DFT results

crystal, case, functional, workfunction [eV]
TaS2, "sheet, two layers, parallel, S over S", rev-vdW-DF2, 6.13